Within GGA-PBEsol, theta-Al2O3 (C2/m, no. 12) (ε_[010] = -1.5%, uniaxial) is found to have a lowest optical phonon at the zone centre (negative if imaginary) of 181.4 cm⁻¹, a mean electronic relative permittivity of 3.196 and a long-wavelength refractive index (mean over directions) of 1.788. As measured, unstrained Al2O3 (corundum, R-3c) has a refractive index of 1.76 (average value). As measured, unstrained Al2O3 (phase not stated) has an electronic permittivity of 3.1 (square of refractive index).
Within r²SCAN, GaAl2N2Sb (I-4m2) (on the lattice of GaAl2N2As) is found to have a mean distance to the nearest neighbour of 2.012 Å and a mean distance from the Sb site to its 4 nearest neighbours of 2.500 Å.
Within r²SCAN, Sn2Ge4SiC (Fmm2, no. 42) (ε_[001] = +2.4%, uniaxial) is found to have a calculated band gap of 0.00 eV.
Zn3S2Te (I-4m2) was studied in r2SCAN-L, where its electron effective mass equals 0.16 electron masses.
K2ScSbTe3S (Pm, no. 6) (ε_[001] = -2.4%, uniaxial) was studied in HSE06, where its calculated smallest direct gap equals 2.023 eV.
Pt3Au5 (R-3m, no. 166) was studied in LAK (remark: doubtful), where its density of states within about 0.2 eV of the Fermi level equals 0.415 states/eV per atom.
Within r²SCAN, Y2PdAg (P4/mmm, no. 123) is found to have a lowest optical phonon at the zone centre (negative if imaginary) of 81.52 cm⁻¹.
ZnTl2Se4 (I-4, no. 82) was studied in TASK, where its electron effective mass equals 0.15 electron masses.
Within GGA-PBEsol, PbSn4S5 (R-3m, no. 166) is found to have a lowest optical phonon at the zone centre (negative if imaginary) of 34.12 cm⁻¹.
Within AM05, LaCu2InO4 (P-3m1) (+3% biaxial strain in the (0001) plane) is found to have a volume of 16.6 Å³ per atom.
Within GGA-PBEsol, ordered Cd0.4Hg0.6Te (R3m, no. 160) ((0001) in-plane biaxial strain of -1%) is found to have a calculated band gap of 0.00 eV.
Within PET-OMat-S (machine-learned potential), VMoPtNi (Pmmm) is found to have a bulk modulus of 223 GPa.
LiAlC2O6 (R-3) was studied in HSE06, where its calculated smallest direct gap equals 7.306 eV.
KCa2InCl6 (R3, no. 146) was studied in GGA-PBEsol, where its elastic constant C33 equals 25.85 GPa, its elastic constant C44 equals 12.21 GPa, its Poisson's ratio (Hill average) equals 0.334, its longitudinal speed of sound in a polycrystal equals 3.805 km/s, its transverse speed of sound in a polycrystal equals 1.900 km/s and its elastic Debye temperature equals 206.8 K.
ordered Mg0.8Cd0.2O (C2/m, no. 12) (constrained to the Mg4ZnO5 lattice) was studied in HSE06, where its calculated smallest direct gap equals 5.485 eV.
Sc2PdAg (Fm-3m, no. 225) was studied in r2SCAN+rVV10, where its density of states within about 0.2 eV of the Fermi level equals 0.702 states/eV per atom and its mean Fermi velocity equals 5.393 10⁵ m/s.